Calculated properties

With scalar-relativistic r2SCAN, we obtain for an isolated neutral Cu–Rh atom pair (lowest-lying state found, unrestricted orbitals) a 2M_S at R = 0.8 Å of 0.00, a 2M_S at R = 0.9 Å of 0.00, a 2M_S at R = 1 Å of 0.00, a 2M_S at R = 1.1 Å of 0.00, a 2M_S at R = 1.2 Å of 0.00 and a 2M_S at R = 1.3 Å of 0.00. With scalar-relativistic r2SCAN, we obtain for an isolated pair of neutral H and Sb atoms (lowest electronic state found, spin-unrestricted) a 2M_S at R = 0.05 Å of 2, a 2M_S at R = 0.07 Å of 2, a 2M_S at R = 0.1 Å of 2, a 2M_S at R = 0.125 Å of 2, a 2M_S at R = 0.15 Å of 2 and a 2M_S at R = 0.2 Å of 2. Calculations on an isolated neutral S–La atom pair (lowest-lying state found, unrestricted orbitals) with scalar-relativistic r2SCAN yield a 2M_S at R = 0.25 Å of 3, a 2M_S at R = 0.35 Å of 1, a 2M_S at R = 0.4 Å of 1, a 2M_S at R = 0.45 Å of 1, a 2M_S at R = 0.5 Å of 1 and a 2M_S at R = 0.6 Å of 1. Calculations on an isolated pair of neutral Br and Tl atoms (lowest electronic state found, spin-unrestricted) with scalar-relativistic r2SCAN yield a 2M_S at R = 0.35 Å of 0.00, a 2M_S at R = 0.4 Å of 4, a 2M_S at R = 0.6 Å of 2, a 2M_S at R = 0.7 Å of 2, a 2M_S at R = 0.8 Å of 0.00 and a 2M_S at R = 0.9 Å of 0.00. Calculations on an isolated neutral Ge–W atom pair (lowest-lying state found, unrestricted orbitals) with scalar-relativistic CCSD(T) (remark: unlike r2SCAN's) yield a 2M_S at R = 2 Å of 2 and a 2M_S at R = 2.2 Å of 2. Calculations on an isolated neutral Xe–W atom pair (lowest-lying state found, unrestricted orbitals) with scalar-relativistic MP2 (remark: unlike r2SCAN's) yield a 2M_S at R = 0.6 Å of 2 and a 2M_S at R = 1.3 Å of 0.00. With scalar-relativistic CCSD(T), we obtain for an isolated neutral F–Co atom pair (lowest-lying state found, unrestricted orbitals) (remark: unlike r2SCAN's) a 2M_S at R = 0.35 Å of 0.00. With scalar-relativistic r2SCAN, we obtain for an isolated neutral Mg–S atom pair (lowest-lying state found, unrestricted orbitals) a 2M_S at R = 1.2 Å of 0.00, a 2M_S at R = 1.3 Å of 0.00, a 2M_S at R = 1.4 Å of 0.00, a 2M_S at R = 1.5 Å of 0.00, a 2M_S at R = 1.6 Å of 0.00 and a 2M_S at R = 1.8 Å of 0.00. Calculations on an isolated neutral Ta–Os atom pair (lowest-lying state found, unrestricted orbitals) with scalar-relativistic Hartree-Fock (remark: unlike r2SCAN's) yield a 2M_S at R = 0.6 Å of 3. With scalar-relativistic r2SCAN, we obtain for an isolated neutral Li–Si atom pair (lowest-lying state found, unrestricted orbitals) a 2M_S at R = 2 Å of 3. Calculations on an isolated neutral Cl–Co atom pair (lowest-lying state found, unrestricted orbitals) with scalar-relativistic r2SCAN yield a 2M_S at R = 1.8 Å of 2.